First-principles data

Within r2SCAN meta-GGA, Tl2SeO4 (space group Pnma) is found to have an O 2p orbital occupancy per atom of 4.8 and a VBM-referenced center of mass of the occupied O 2p partial DOS of -2.37 eV. Zr2Hf3As2 (space group C2/m) was studied in r2SCAN meta-GGA, where its volume per atom equals 20.2 Å³ per atom.